Simulation summary

orthorhombic Al4P3As (space group Amm2); DFT-PBE; lowest zone-center optical phonon frequency (negative if imaginary) 86.72 cm-1; relative permittivity εr (electronic contribution, averaged over directions) 8.471; static refractive index n(0) averaged over directions 2.910
Y3ScRh4 (space group Im-3m); DFT-PBE; lowest zone-center optical phonon frequency (negative if imaginary) 73.18 cm-1
monoclinic Fe4B3 (space group C2/c); PET-OMat-S (machine-learned potential); lowest zone-center optical phonon frequency (negative if imaginary) 156.1 cm-1
trigonal TlAlPAs (space group P3m1); DFT-r2SCAN; lowest zone-center optical phonon frequency (negative if imaginary) 54.84 cm-1